DFT results

crystal & symmetry & case & theory & result \\
\hline
MgCd$_3$Te$_4$ & P3m1, No. 156 & +3% uniaxial strain along [11-20], other dimensions held & MACE-MPA-0 (machine-learned potential) & energy relative to the unstrained structure 4.971 meV per atom; uniaxial stress (tension positive) 1.452 GPa \\
CrAlO$_2$Cl$_2$ & Pmm2, No. 25 & +3% uniaxial strain along [010], other dimensions held & SCAN & net spin moment 0.50 μ_B/atom \\